orthorhombic perovskite BaPbO3 by r²SCAN → magnetic moment 0.0 μ_B/atom
LiCuO2 (C2/m) by HSE06 → magnetic moment 0.0 μ_B/atom
Sr2Pt2In (C2/c) by r²SCAN → magnetic moment 0.0 μ_B/atom
BaSO4 (I41/amd) by HSE06 → magnetic moment 0.0 μ_B/atom